DFT results

When La3CuO6 (P2/m) is calculated with r2SCAN+D3(BJ)-ATM, the hole mass (harmonic mean over directions) is 2.563 m_e.

We ran rev-vdW-DF2 on WMoS2Se2 (C2/m, No. 12) and found that its hole mass (harmonic mean over directions) is 1.032 m_e.

We ran r2SCAN+D4 on AuCuGa2O4 (P-6m2, No. 187) and found that its hole mass (harmonic mean over directions) is 0.458 m_e.

When a 2D form of NaSnBr3 (Cmc2_1, No. 36) (2 layers) is calculated with rVV10, the hole mass (harmonic mean over directions) is 1.053 m_e.